Calculated properties

With r²SCAN-D4//ωB97X-D3(BJ), we obtain for the gas-phase dissociative ionization e⁻ + TaCl2(NMe2) → TaCl2⁺ + NMe2 + 2 e⁻ (remark: not checked against measurements; a ground state's spin is unsure) a thermochemical reaction threshold ΔE(0 K) of 11.61 eV.